DFT results

Q: What does r2SCAN give for perovskite RbUO$_3$?
A: The calculated band gap is 1.6 eV.

Q: What does HSE06 give for TlBiO2 (I-4)?
A: The calculated band gap is 2.5 eV.

Q: What does r2SCAN give for ScCo$_4$Si$_2$ (P4$_2$/mnm)?
A: The calculated band gap is 0.0 eV.

Task: estimate the DD-RSH-CAM with spin-orbit coupling result for TlCaCl$_3$ (Cmcm).
Answer: calculated band gap 6.0 eV

Q: What does HSEsol give for Cs$_3$Cu$_3$Sb$_2$ (C2/m)?
A: The calculated band gap is 0.0 eV.

Task: estimate the r2SCAN result for KInBr$_2$ (P4/mmm).
Answer: calculated band gap 1.8 eV

Q: What does r²SCAN+rVV10 give for Li$_2$CdCl$_4$ (Imma)?
A: The calculated band gap is 4.4 eV.

Q: What does HSE06 give for IrSbS (Pca2$_1$)?
A: The calculated band gap is 1.7 eV.